{"formula": "the reaction Si3H8* → SiH3SiH2* + SiH3* on Si-terminated tetragonal MoSi2(112)", "xc": "rev-vdW-DF2", "breaking Si–Si bond length in the transition state [Å]": 2.58, "absolute value of the transition-state imaginary frequency, frozen slab [cm⁻¹]": 167, "net atomic Bader charges summed over the adsorbate in the transition state [e]": 0.01, "ZPVE correction to the forward barrier height [eV]": -0.03}
{"formula": "breakdown of SiH3SiH2 already adsorbed on Ni/Si-terminated NiSi(111) into SiH3* and SiH2*", "xc": "rev-vdW-DF2", "remark": "the saddle has no imaginary mode on a rigid slab; an earlier saddle may be higher", "breaking Si–Si bond length in the transition state [Å]": 3.02, "net atomic Bader charges summed over the adsorbate in the transition state [e]": 0.08, "ZPVE correction to the forward barrier height [eV]": -0.03}